Calculations on the Sc4AsTe3 (10-10) surface in P6_3/mmc with RPBE yield a ΔE_ads of undissociated NH3 at the RPBE level of -0.79 eV.
Calculations on the SrGa4 (112) surface in I4/mmm with RPBE yield a ΔE_ads of undissociated NH3 at the RPBE level of -0.53 eV.
With RPBE, we obtain for the Hf3CN2 (010) surface in Immm a ΔE_ads of undissociated NH3 at the RPBE level of -0.51 eV.
Calculations on the V5Ga2C3 (01-12) surface in R-3m with RPBE yield a ΔE_ads of undissociated NH3 at the RPBE level of -0.66 eV.
With RPBE, we obtain for the (010) surface of Sc4ZrN5 in Immm a ΔE_ads of undissociated NH3 at the RPBE level of -0.39 eV.
With RPBE, we obtain for the (111) surface of Au2AsP2 in C2/m a ΔE_ads of undissociated NH3 at the RPBE level of -0.77 eV.
Calculations on the BaSrSb3 (101) surface in Pnna with RPBE yield a ΔE_ads of undissociated NH3 at the RPBE level of -0.59 eV.
Calculations on the (10-10) surface of Zr9Mo4B in P63/mmc with RPBE yield a ΔE_ads of undissociated NH3 at the RPBE level of -0.79 eV.
With RPBE, we obtain for the Ba2Nb5O9 (001) surface in P4/mmm a ΔE_ads of undissociated NH3 at the RPBE level of -0.49 eV.